DFT results

RPBE on r2SCAN geometries run on TiSi2 in Fddd, orthorhombic, Ag interstitial migration, lattice parameters a < b < c (remark: not checked against measurements) finished: migration energy along [110] = 0.45 eV, migration barrier in all three dimensions = 0.59 eV, dissolution energy of Ag at the rate-limiting saddle point (reference: bulk silver) = 4.62 eV